Relaxed structures from a DFT study of SiH3SiHSiH3 adsorbed on Si-terminated Mo3Si(110) precovered with 3.0 CO per nm²

They can include metastable forms and reference structures, such as a clean host or a free molecule. Learned potentials proposed many of the starting structures, and made any amorphous part.

A slab (C4H7Mo48O4Si27), relaxed in rev-vdW-DF2 with the first 32 atoms held:
90
Lattice="11.9807 0 0 -3.9936 11.2955 0 0 0 25" pbc="T T F"
Si 5.99 0 6
Si 9.984 1.412 6
Si 1.997 2.824 6
Si 5.99 4.236 6
Si -1.997 5.648 6
Si 1.997 7.06 6
Si 5.99 8.472 6
Si -1.997 9.884 6
Mo 0.499 0.706 6.865
Mo 3.494 0.706 6.865
Mo -0.499 3.53 6.865
Mo 8.486 3.53 6.865
Mo 4.493 6.354 6.865
Mo 7.488 6.354 6.865
Mo 0.499 9.178 6.865
Mo 3.494 9.178 6.865
Mo 7.987 0.706 7.729
Mo 5.99 2.118 7.729
Mo 3.994 3.53 7.729
Mo 1.997 4.942 7.729
Mo 0 6.354 7.729
Mo -1.997 7.766 7.729
Mo 7.987 9.178 7.729
Mo 5.99 10.589 7.729
Mo 1.498 2.118 8.594
Mo 10.483 2.118 8.594
Mo 6.489 4.942 8.594
Mo 9.485 4.942 8.594
Mo 2.496 7.766 8.594
Mo 5.491 7.766 8.594
Mo -1.498 10.589 8.594
Mo 1.498 10.589 8.594
Si 3.996 1.415 9.414
Si 7.981 2.814 9.427
Si -0.015 4.239 9.424
Si 3.988 5.64 9.425
Si 7.985 7.054 9.432
Si -0.011 8.457 9.431
Si 3.998 9.873 9.428
Si 7.981 11.291 9.424
Mo 9.433 0.62 10.318
Mo 6.587 0.753 10.315
Mo 5.435 3.449 10.315
Mo 2.509 3.637 10.316
Mo 1.436 6.283 10.314
Mo -2.558 9.098 10.318
Mo 6.55 9.258 10.342
Mo -1.451 6.435 10.381
Mo 1.997 0.728 11.117
Mo -0.01 2.103 11.145
Mo 9.968 3.49 11.132
Mo 7.974 4.933 11.131
Mo 5.988 6.343 11.141
Mo 3.973 7.745 11.136
Mo 0.026 10.593 11.119
Mo 1.99 9.158 11.153
Mo 4.411 1.993 12.024
Mo 0.407 4.778 12.217
Mo 7.592 10.711 12.239
Mo 7.572 2.242 12.275
Mo 3.594 5.064 12.27
Mo 8.404 7.721 12.265
Mo -0.434 7.914 12.271
Mo 4.397 10.422 12.251
Si -1.968 9.925 12.607
Si 6.03 0.079 12.668
Si 9.924 1.316 12.676
Si 2.072 2.876 12.671
Si 5.96 4.185 12.669
Si 9.972 5.553 12.692
Si 1.926 6.973 12.682
Si 5.98 8.469 12.657
H -0.497 7.799 14.114
H 7.418 10.748 14.056
C 0.463 4.747 14.23
C 7.448 2.23 14.296
C 3.638 4.951 14.29
Si -2.089 7.263 14.251
C 4.405 10.434 14.271
Si 8.041 9.211 14.381
H -2.74 9.636 15.216
O 0.468 4.723 15.39
O 3.67 4.922 15.446
H 6.999 8.905 15.419
O 4.396 10.427 15.428
O 7.41 2.243 15.452
Si -2.067 6.743 16.551
H 9.651 5.283 16.688
H -0.739 7.11 17.114
H 8.832 7.521 17.22

A slab (C4H7Mo48O4Si27), relaxed in rev-vdW-DF2 with the first 32 atoms held:
90
Lattice="11.9807 0 0 -3.9936 11.2955 0 0 0 25" pbc="T T F"
Si 5.99 0 6
Si 9.984 1.412 6
Si 1.997 2.824 6
Si 5.99 4.236 6
Si -1.997 5.648 6
Si 1.997 7.06 6
Si 5.99 8.472 6
Si -1.997 9.884 6
Mo 0.499 0.706 6.865
Mo 3.494 0.706 6.865
Mo -0.499 3.53 6.865
Mo 8.486 3.53 6.865
Mo 4.493 6.354 6.865
Mo 7.488 6.354 6.865
Mo 0.499 9.178 6.865
Mo 3.494 9.178 6.865
Mo 7.987 0.706 7.729
Mo 5.99 2.118 7.729
Mo 3.994 3.53 7.729
Mo 1.997 4.942 7.729
Mo 0 6.354 7.729
Mo -1.997 7.766 7.729
Mo 7.987 9.178 7.729
Mo 5.99 10.589 7.729
Mo 1.498 2.118 8.594
Mo 10.483 2.118 8.594
Mo 6.489 4.942 8.594
Mo 9.485 4.942 8.594
Mo 2.496 7.766 8.594
Mo 5.491 7.766 8.594
Mo -1.498 10.589 8.594
Mo 1.498 10.589 8.594
Si 4.006 1.415 9.415
Si 7.982 2.817 9.426
Si -0.01 4.234 9.429
Si 3.995 5.638 9.428
Si 7.979 7.06 9.43
Si -0.01 8.458 9.424
Si 3.992 9.877 9.438
Si 7.978 11.294 9.424
Mo 9.425 0.626 10.319
Mo 6.547 0.772 10.322
Mo 5.451 3.454 10.319
Mo 2.587 3.584 10.312
Mo 1.441 6.267 10.315
Mo -2.572 9.103 10.319
Mo 6.539 9.264 10.341
Mo -1.477 6.47 10.37
Mo 2.001 0.718 11.112
Mo 9.975 3.499 11.121
Mo 7.977 4.945 11.126
Mo 3.971 7.745 11.133
Mo 0.015 10.585 11.118
Mo 0.003 2.108 11.153
Mo 5.989 6.348 11.154
Mo 1.98 9.15 11.158
Mo 0.429 4.808 12.029
Mo 4.397 1.961 12.235
Mo 7.594 2.261 12.25
Mo 7.594 10.707 12.242
Mo 3.575 5.073 12.273
Mo 8.406 7.721 12.276
Mo -0.441 7.906 12.274
Mo 4.397 10.434 12.27
Si -1.968 9.922 12.612
Si 6.039 0.052 12.66
Si 9.932 1.316 12.668
Si 2.045 2.9 12.666
Si 5.938 4.167 12.667
Si 9.993 5.547 12.671
Si 1.933 6.996 12.691
Si 5.977 8.479 12.662
H -0.53 7.827 14.128
H 7.443 10.736 14.066
Si -2.08 7.215 14.249
C 4.365 1.957 14.257
C 7.581 2.277 14.271
C 3.42 5.062 14.291
C 4.45 10.463 14.287
Si 8.064 9.199 14.392
H -2.714 9.616 15.224
O 4.334 1.934 15.413
O 7.595 2.309 15.428
O 3.362 5.069 15.447
H 7.022 8.894 15.431
O 4.466 10.469 15.444
Si -1.99 6.484 16.477
H 8.878 5.504 16.637
H -0.668 5.83 16.693
H -2.164 7.626 17.42

A slab (C4H7Mo48O4Si27), relaxed in rev-vdW-DF2 with the first 32 atoms held:
90
Lattice="11.9807 0 0 -3.9936 11.2955 0 0 0 25" pbc="T T F"
Si 5.99 0 6
Si 9.984 1.412 6
Si 1.997 2.824 6
Si 5.99 4.236 6
Si -1.997 5.648 6
Si 1.997 7.06 6
Si 5.99 8.472 6
Si -1.997 9.884 6
Mo 0.499 0.706 6.865
Mo 3.494 0.706 6.865
Mo -0.499 3.53 6.865
Mo 8.486 3.53 6.865
Mo 4.493 6.354 6.865
Mo 7.488 6.354 6.865
Mo 0.499 9.178 6.865
Mo 3.494 9.178 6.865
Mo 7.987 0.706 7.729
Mo 5.99 2.118 7.729
Mo 3.994 3.53 7.729
Mo 1.997 4.942 7.729
Mo 0 6.354 7.729
Mo -1.997 7.766 7.729
Mo 7.987 9.178 7.729
Mo 5.99 10.589 7.729
Mo 1.498 2.118 8.594
Mo 10.483 2.118 8.594
Mo 6.489 4.942 8.594
Mo 9.485 4.942 8.594
Mo 2.496 7.766 8.594
Mo 5.491 7.766 8.594
Mo -1.498 10.589 8.594
Mo 1.498 10.589 8.594
Si 3.987 1.414 9.437
Si 7.973 2.803 9.435
Si -0.003 4.235 9.434
Si 3.984 5.65 9.423
Si 7.995 7.057 9.421
Si -0.002 8.467 9.429
Si 3.981 9.876 9.43
Si -3.989 11.282 9.424
Mo 9.438 0.608 10.298
Mo 5.416 3.464 10.315
Mo 2.539 3.62 10.332
Mo 1.436 6.281 10.317
Mo -1.443 6.423 10.323
Mo -2.54 9.099 10.319
Mo 6.588 9.221 10.314
Mo 6.509 0.815 10.381
Mo 1.998 0.697 11.148
Mo -0.018 2.099 11.121
Mo 9.969 3.508 11.148
Mo 7.995 4.938 11.131
Mo 5.987 6.352 11.131
Mo 1.99 9.165 11.136
Mo -0.007 10.587 11.118
Mo 3.995 7.757 11.154
Mo 4.425 10.467 12.02
Mo 4.378 2.075 12.249
Mo 7.598 2.264 12.229
Mo 3.585 5.065 12.219
Mo 8.392 7.608 12.234
Mo -0.391 7.912 12.249
Mo 0.397 4.795 12.263
Mo 7.582 10.704 12.271
Si 9.954 1.325 12.649
Si 1.965 2.836 12.649
Si 5.995 4.212 12.625
Si -1.951 5.699 12.658
Si 1.945 6.972 12.666
Si 6.031 8.549 12.665
Si -2.039 9.818 12.665
Si 2.022 11.254 12.713
H 3.423 5.105 14.034
H 8.067 2.419 14.07
C 0.43 4.828 14.28
C 8.362 7.591 14.256
C -0.412 7.937 14.271
C 7.457 10.685 14.292
Si 4 3.55 14.387
Si 5.181 1.143 14.529
Si 7.23 1.913 15.302
H 2.874 3.271 15.346
H 5.131 4.008 15.274
O 0.432 4.834 15.437
O 8.331 7.562 15.412
O -0.404 7.975 15.427
O 7.41 10.694 15.448
H 4.343 0.381 15.518
H 8.143 0.861 15.838
H 7.285 3.128 16.168

A slab (C4H7Mo48O4Si27), relaxed in rev-vdW-DF2 with the first 32 atoms held:
90
Lattice="11.9807 0 0 -3.9936 11.2955 0 0 0 25" pbc="T T F"
Si 5.99 0 6
Si 9.984 1.412 6
Si 1.997 2.824 6
Si 5.99 4.236 6
Si -1.997 5.648 6
Si 1.997 7.06 6
Si 5.99 8.472 6
Si -1.997 9.884 6
Mo 0.499 0.706 6.865
Mo 3.494 0.706 6.865
Mo -0.499 3.53 6.865
Mo 8.486 3.53 6.865
Mo 4.493 6.354 6.865
Mo 7.488 6.354 6.865
Mo 0.499 9.178 6.865
Mo 3.494 9.178 6.865
Mo 7.987 0.706 7.729
Mo 5.99 2.118 7.729
Mo 3.994 3.53 7.729
Mo 1.997 4.942 7.729
Mo 0 6.354 7.729
Mo -1.997 7.766 7.729
Mo 7.987 9.178 7.729
Mo 5.99 10.589 7.729
Mo 1.498 2.118 8.594
Mo 10.483 2.118 8.594
Mo 6.489 4.942 8.594
Mo 9.485 4.942 8.594
Mo 2.496 7.766 8.594
Mo 5.491 7.766 8.594
Mo -1.498 10.589 8.594
Mo 1.498 10.589 8.594
Si 4.003 1.422 9.421
Si 7.989 2.816 9.422
Si -0.007 4.24 9.43
Si 3.995 5.645 9.42
Si 7.983 7.057 9.434
Si -0.014 8.464 9.419
Si 3.995 9.878 9.435
Si 7.979 11.292 9.424
Mo 9.429 0.624 10.319
Mo 6.552 0.769 10.322
Mo 5.477 3.425 10.312
Mo 2.55 3.612 10.321
Mo 1.399 6.295 10.308
Mo -2.561 9.1 10.321
Mo 6.546 9.26 10.342
Mo -1.455 6.44 10.377
Mo 2.001 0.724 11.114
Mo -0.002 2.108 11.147
Mo 9.985 3.502 11.129
Mo 7.985 4.94 11.129
Mo 5.992 6.339 11.145
Mo 3.967 7.75 11.129
Mo 1.981 9.164 11.149
Mo 0.018 10.598 11.123
Mo 3.583 5.069 12.03
Mo 7.606 2.26 12.238
Mo 4.402 1.999 12.273
Mo 0.438 4.792 12.258
Mo 8.401 7.711 12.259
Mo -0.435 7.927 12.26
Mo 4.39 10.433 12.262
Mo 7.59 10.701 12.252
Si -1.971 9.934 12.617
Si 6.033 0.067 12.666
Si 9.94 1.314 12.67
Si 2.033 2.852 12.67
Si 5.926 4.168 12.668
Si 9.987 5.556 12.694
Si 1.935 6.97 12.676
Si 5.975 8.476 12.652
H -0.466 7.807 14.097
H 7.416 10.745 14.067
Si -2.069 7.286 14.238
C 4.383 2.13 14.292
C 7.613 2.31 14.259
C 0.641 4.852 14.264
C 4.426 10.477 14.28
Si 8.032 9.2 14.385
H -2.759 9.619 15.237
O 4.367 2.172 15.448
O 7.636 2.365 15.415
O 0.712 4.884 15.422
H 6.982 8.883 15.412
O 4.435 10.49 15.437
Si -2.022 6.776 16.539
H 9.949 5.295 16.693
H -0.797 7.372 17.14
H 8.736 7.362 17.16

A slab (C4H7Mo48O4Si27), relaxed in rev-vdW-DF2 with the first 32 atoms held:
90
Lattice="11.9807 0 0 -3.9936 11.2955 0 0 0 25" pbc="T T F"
Si 5.99 0 6
Si 9.984 1.412 6
Si 1.997 2.824 6
Si 5.99 4.236 6
Si -1.997 5.648 6
Si 1.997 7.06 6
Si 5.99 8.472 6
Si -1.997 9.884 6
Mo 0.499 0.706 6.865
Mo 3.494 0.706 6.865
Mo -0.499 3.53 6.865
Mo 8.486 3.53 6.865
Mo 4.493 6.354 6.865
Mo 7.488 6.354 6.865
Mo 0.499 9.178 6.865
Mo 3.494 9.178 6.865
Mo 7.987 0.706 7.729
Mo 5.99 2.118 7.729
Mo 3.994 3.53 7.729
Mo 1.997 4.942 7.729
Mo 0 6.354 7.729
Mo -1.997 7.766 7.729
Mo 7.987 9.178 7.729
Mo 5.99 10.589 7.729
Mo 1.498 2.118 8.594
Mo 10.483 2.118 8.594
Mo 6.489 4.942 8.594
Mo 9.485 4.942 8.594
Mo 2.496 7.766 8.594
Mo 5.491 7.766 8.594
Mo -1.498 10.589 8.594
Mo 1.498 10.589 8.594
Si 3.996 1.416 9.434
Si 7.987 2.829 9.417
Si 0.002 4.241 9.434
Si 3.997 5.649 9.428
Si 7.984 7.058 9.442
Si 0.003 8.472 9.418
Si 3.991 9.886 9.445
Si 7.982 11.281 9.436
Mo 9.399 0.656 10.312
Mo 6.54 0.792 10.33
Mo 5.471 3.426 10.313
Mo 2.555 3.609 10.319
Mo 1.403 6.301 10.302
Mo -1.445 6.417 10.32
Mo -2.514 9.072 10.303
Mo 6.529 9.246 10.376
Mo 2.004 0.702 11.139
Mo 0.014 2.136 11.122
Mo 5.985 6.329 11.143
Mo 3.985 7.756 11.129
Mo 2.009 9.179 11.144
Mo -0.005 10.585 11.13
Mo 9.981 3.531 11.15
Mo 7.988 4.935 11.157
Mo 3.584 5.056 12.036
Mo 7.599 10.741 12.026
Mo 7.593 2.237 12.208
Mo 8.404 7.64 12.24
Mo -0.389 7.912 12.225
Mo 4.402 10.55 12.239
Mo 4.399 1.993 12.28
Mo 0.432 4.819 12.277
Si 5.977 0.026 12.655
Si 10.026 1.36 12.652
Si 2.035 2.871 12.67
Si 5.928 4.15 12.676
Si -1.938 5.712 12.67
Si 1.97 6.981 12.652
Si -2.064 9.819 12.669
Si 5.993 8.422 12.755
H 7.471 2.268 14.027
C -0.36 7.963 14.246
C 4.434 2.121 14.299
C 0.592 4.862 14.294
C 8.407 7.746 14.259
Si 8.025 0.703 14.389
Si 5.052 9.512 14.58
H 2.686 7.45 14.954
H 6.866 0.46 15.32
H 9.163 1.133 15.277
O 0.664 4.887 15.448
O 8.397 7.771 15.416
O -0.328 8.012 15.401
H 6.167 10.019 15.446
O 4.448 2.17 15.454
Si 3.46 8.361 15.871
H 2.495 9.295 16.522
H 4.145 7.534 16.909
